DFT results

ZnIr4Ca2Ge3 (P-4m2, #115)
functional: PET-OMAD-S (machine-learned potential)
shear modulus (VRH average): 40.09 GPa
polycrystalline Young's modulus (Hill): 109.9 GPa
single-crystal elastic constant C11: 189.9 GPa
single-crystal elastic constant C12: 97.96 GPa
single-crystal elastic constant C13: 125.9 GPa
single-crystal elastic constant C33: 200.7 GPa

Cd6SSeTe4 (P3m1)
functional: Stillinger-Weber (force field)
shear modulus (VRH average): 23.44 GPa
polycrystalline Young's modulus (Hill): 60.28 GPa
single-crystal elastic constant C11: 79.34 GPa
single-crystal elastic constant C12: 32.25 GPa
single-crystal elastic constant C13: 28.64 GPa
single-crystal elastic constant C33: 84.39 GPa

RhLiCs2F6 (P-3m1, #164)
functional: PET-MAD-S 1.6 (machine-learned potential)
shear modulus (VRH average): 12.23 GPa
polycrystalline Young's modulus (Hill): 31.85 GPa
single-crystal elastic constant C11: 46.88 GPa
single-crystal elastic constant C12: 19.18 GPa
single-crystal elastic constant C13: 10.30 GPa
single-crystal elastic constant C33: 69.92 GPa

SnZr2 (P63/mmc, #194)
functional: PET-MAD-S 1.6 (machine-learned potential)
shear modulus (VRH average): 52.32 GPa
polycrystalline Young's modulus (Hill): 134.7 GPa
energy relative to the I4/mcm phase: -50.97 meV per atom
Poisson's ratio (Voigt–Reuss–Hill average): 0.288
speed of sound (longitudinal, polycrystalline): 4.819 km s⁻¹
polycrystalline shear wave velocity: 2.631 km s⁻¹

AgScSe2 (P-421m, #113)
functional: SevenNet-0 (machine-learned potential)
shear modulus (VRH average): 21.28 GPa
polycrystalline Young's modulus (Hill): 56.51 GPa
single-crystal elastic constant C11: 80.59 GPa
single-crystal elastic constant C12: 41.87 GPa
single-crystal elastic constant C13: 42.97 GPa
single-crystal elastic constant C33: 75.74 GPa

Sc2TiP3 (P-3m1)
functional: MACE-MPA-0 (machine-learned potential)
shear modulus (VRH average): 84.02 GPa
polycrystalline Young's modulus (Hill): 199.3 GPa
single-crystal elastic constant C11: 207.0 GPa
single-crystal elastic constant C12: 40.34 GPa
single-crystal elastic constant C13: 64.86 GPa
single-crystal elastic constant C33: 199.2 GPa

ScAuPd4 (F-43m), on the lattice of ErAuPd4
functional: DFT-PBEsol
shear modulus (VRH average): 56.87 GPa
polycrystalline Young's modulus (Hill): 149.7 GPa
single-crystal elastic constant C11: 197.4 GPa
single-crystal elastic constant C12: 105.2 GPa
single-crystal elastic constant C44: 65.47 GPa
Poisson's ratio (Voigt–Reuss–Hill average): 0.316

BiCaS2Br (C2/m, #12)
functional: MACE-MPA-0 (machine-learned potential)
shear modulus (VRH average): 16.13 GPa
polycrystalline Young's modulus (Hill): 40.85 GPa
Poisson's ratio (Voigt–Reuss–Hill average): 0.266
speed of sound (longitudinal, polycrystalline): 3.308 km s⁻¹
polycrystalline shear wave velocity: 1.867 km s⁻¹
Debye temperature from elastic constants: 203.1 K

InIr7 (Fm-3m, #225), at the lattice parameters of Pt7In
functional: MACE-MPA-0 (machine-learned potential)
shear modulus (VRH average): 119.9 GPa
polycrystalline Young's modulus (Hill): 300.9 GPa
single-crystal elastic constant C11: 328.6 GPa
single-crystal elastic constant C12: 142.6 GPa
single-crystal elastic constant C44: 142.1 GPa
Poisson's ratio (Voigt–Reuss–Hill average): 0.255

YMg2SbO6 (R3, #146)
functional: DFT-r2SCAN
shear modulus (VRH average): 84.04 GPa
polycrystalline Young's modulus (Hill): 213.0 GPa
single-crystal elastic constant C11: 279.8 GPa
single-crystal elastic constant C12: 116.2 GPa
single-crystal elastic constant C13: 88.26 GPa

Co3Al2 (R-3m, #166)
functional: PET-OMat-S (machine-learned potential)
shear modulus (VRH average): 77.59 GPa
polycrystalline Young's modulus (Hill): 199.8 GPa
single-crystal elastic constant C11: 302.5 GPa
single-crystal elastic constant C12: 102.9 GPa
single-crystal elastic constant C13: 73.69 GPa
single-crystal elastic constant C33: 304.5 GPa

Ag4KRbCs6P4 (Cm, #8)
functional: PET-OMAD-S (machine-learned potential)
shear modulus (VRH average): 8.47 GPa
polycrystalline Young's modulus (Hill): 22.03 GPa
Poisson's ratio (Voigt–Reuss–Hill average): 0.301
speed of sound (longitudinal, polycrystalline): 2.494 km s⁻¹
polycrystalline shear wave velocity: 1.331 km s⁻¹
Debye temperature from elastic constants: 139.3 K

Ni3V2 (Cmcm, #63)
functional: PET-OMat-S (machine-learned potential)
shear modulus (VRH average): 76.30 GPa
polycrystalline Young's modulus (Hill): 202.2 GPa
Poisson's ratio (Voigt–Reuss–Hill average): 0.325
speed of sound (longitudinal, polycrystalline): 6.105 km s⁻¹
polycrystalline shear wave velocity: 3.109 km s⁻¹
Debye temperature from elastic constants: 457.0 K

W2ZnLa2Pb2O12 (R-3, #148)
functional: CHGNet 0.3.0 (machine-learned potential)
shear modulus (VRH average): 25.82 GPa
polycrystalline Young's modulus (Hill): 68.99 GPa
single-crystal elastic constant C11: 131.4 GPa
single-crystal elastic constant C12: 86.73 GPa
single-crystal elastic constant C13: 40.06 GPa
single-crystal elastic constant C33: 79.13 GPa

HfGeO4 (hafnium germanate) (P21/c, #14)
functional: MACE-MPA-0 (machine-learned potential)
shear modulus (VRH average): 98.11 GPa
polycrystalline Young's modulus (Hill): 250.2 GPa
Poisson's ratio (Voigt–Reuss–Hill average): 0.275
speed of sound (longitudinal, polycrystalline): 6.350 km s⁻¹
polycrystalline shear wave velocity: 3.538 km s⁻¹
Debye temperature from elastic constants: 525.4 K

Ti5Al2C2N (R-3m)
functional: PET-OMat-S (machine-learned potential)
shear modulus (VRH average): 114.0 GPa
polycrystalline Young's modulus (Hill): 273.0 GPa
single-crystal elastic constant C11: 301.1 GPa
single-crystal elastic constant C12: 75.45 GPa
single-crystal elastic constant C13: 74.69 GPa
single-crystal elastic constant C33: 300.1 GPa

Al2Co3Ti (P4/mmm, #123)
functional: DFT-r2SCAN
remark: doubtful
shear modulus (VRH average): 101.7 GPa
polycrystalline Young's modulus (Hill): 256.4 GPa
single-crystal elastic constant C11: 276.1 GPa
single-crystal elastic constant C12: 133.0 GPa
single-crystal elastic constant C13: 128.8 GPa
single-crystal elastic constant C33: 274.8 GPa

Al4Pd5Y (P4/mmm, #123)
functional: PET-OMat-S (machine-learned potential)
shear modulus (VRH average): 43.12 GPa
polycrystalline Young's modulus (Hill): 116.3 GPa
single-crystal elastic constant C11: 152.0 GPa
single-crystal elastic constant C12: 113.0 GPa
single-crystal elastic constant C13: 107.7 GPa
single-crystal elastic constant C33: 192.1 GPa

Pt5ScP (P4/mmm, #123)
functional: MACE-MPA-0 (machine-learned potential)
shear modulus (VRH average): 68.80 GPa
polycrystalline Young's modulus (Hill): 186.2 GPa
single-crystal elastic constant C11: 278.2 GPa
single-crystal elastic constant C12: 191.3 GPa
single-crystal elastic constant C13: 152.9 GPa
single-crystal elastic constant C33: 356.1 GPa

Ni12Pt3Fe (P4/mmm, #123)
functional: EAM (force field)
shear modulus (VRH average): 70.39 GPa
polycrystalline Young's modulus (Hill): 188.7 GPa
single-crystal elastic constant C11: 251.9 GPa
single-crystal elastic constant C12: 171.1 GPa
single-crystal elastic constant C13: 173.5 GPa
single-crystal elastic constant C33: 237.9 GPa

Al4Si3GeO14 (R-3m, #166)
functional: rigid-ion Morse (force field)
shear modulus (VRH average): 79.30 GPa
polycrystalline Young's modulus (Hill): 214.6 GPa
single-crystal elastic constant C11: 405.6 GPa
single-crystal elastic constant C12: 298.1 GPa
single-crystal elastic constant C13: 168.8 GPa
single-crystal elastic constant C33: 255.3 GPa

ZnRhMg5 (P4/mmm, #123)
functional: PET-OMAD-S (machine-learned potential)
shear modulus (VRH average): 26.43 GPa
polycrystalline Young's modulus (Hill): 67.85 GPa
single-crystal elastic constant C11: 96.65 GPa
single-crystal elastic constant C12: 20.90 GPa
single-crystal elastic constant C13: 42.70 GPa
single-crystal elastic constant C33: 65.00 GPa

CsPdO6Cl (P312)
functional: DFT-PBEsol
shear modulus (VRH average): 27.04 GPa
polycrystalline Young's modulus (Hill): 70.83 GPa
single-crystal elastic constant C11: 164.7 GPa
single-crystal elastic constant C12: 73.15 GPa
single-crystal elastic constant C13: 20.08 GPa

PbAg8 (I4/mmm, #139)
functional: MACE-MPA-0 (machine-learned potential)
shear modulus (VRH average): 17.71 GPa
polycrystalline Young's modulus (Hill): 48.74 GPa
single-crystal elastic constant C11: 94.17 GPa
single-crystal elastic constant C12: 43.47 GPa
single-crystal elastic constant C13: 59.69 GPa
single-crystal elastic constant C33: 78.02 GPa